DFT results

compound	space group	system	theory	remark	result	measured
AuMo2C	P6_3/mmc	fixed Nb2AuC cell	r2SCAN	-	electron-phonon resistivity at 300 K 61.6 μΩ cm	-
BaO3	Aea2	at 7.5 GPa	MACE-MPA-0 (machine-learned potential)	doubtful: it relaxed to a cell whose proportions differ from the given one's by over 8%	lowest Γ-point phonon frequency excluding acoustic modes (imaginary reported as negative) 26.41 cm⁻¹	-
HgCd5S5Se	P3m1	-	GW (G0W0@r2SCAN)	-	theoretical energy band gap 1.01 eV	-
scheelite-type lutetium vanadate	-	ε_biax = -1% in the (110) plane	r2SCAN	-	static dielectric constant 15.8	-
wurtzite CdSe	P63mc	-	PBEsol	without LO-TO splitting	highest optical phonon frequency at Γ 185 cm⁻¹	-
Al2In3As5	I-4m2	-	r2SCAN	-	elastic tensor component C33 94.63 GPa; elastic tensor component C44 44.32 GPa; Poisson's ratio (Hill) 0.275; empirically predicted hardness HV 5.190 GPa; aggregate compressional wave velocity VP 4.743 km s⁻¹; speed of sound (shear waves, polycrystal) 2.643 km s⁻¹	-
K2CaH3F	Immm	-	PBEsol	-	average volume per atom 19.0 Å3/atom	-
LuZn2In	Fm-3m	-	HSE06	-	lowest Γ-point phonon frequency excluding acoustic modes (imaginary reported as negative) 107.0 cm⁻¹	-
CdRb2I3Cl	Immm	-	SevenNet-l3i5 (machine-learned potential)	-	ΔEf -1.31 eV per atom	-
zinc-blende aluminium antimonide	-	-	r2SCAN	-	mean phonon thermal conductivity κph at a temperature of 300 K 62.39 W m-1 K-1; directionally averaged lattice thermal conductivity at 300 K without isotope scattering 66.07 W m-1 K-1	thermal conductivity 0.56 W/(cm K)
disodium peroxide (NaO)	Immm	-	HSE06@PBE	-	theoretical lowest direct bandgap 4.224 eV	-
AlPt2TiSr	I-4m2	-	SCAN	doubtful: it includes the strain energy of another functional's geometry	ΔEf -1.11 eV per atom	-
RhSrO6I	P312	-	PBEsol	-	average electron effective mass 1.13 m₀	-
AuNi2Pt3	P4/mmm	at 5 GPa	SevenNet-0 (machine-learned potential)	-	lowest Γ-point phonon frequency excluding acoustic modes (imaginary reported as negative) 39.30 cm⁻¹	-
GaMn5	Cmmm	-	PBEsol	-	theoretical density 8.581 g/cm^3; average distance from each atom to its closest neighbor 2.384 Å; length of lattice vector a 3.818 Å; b-axis lattice constant 9.147 Å; c 3.817 Å; first-shell ⟨d⟩ at the Mn site 2.583 Å	-
Zr2AgCd	P4/mmm	-	HSE06	-	ΔEf -0.01 eV per atom	-